Simulation summary

MACE-MPA-0 (machine-learned potential) gives Sr2Au2PAs in P-6m2 (-1.2% uniaxial strain along [11-20]) an elastic strain energy of 1.091 meV per atom and a σ (uniaxial, tension positive) of -1.189 GPa.
hybrid DFT (HSE06) gives CaTa2Sb2O11 in Cm a calculated lowest direct bandgap of 3.757 eV.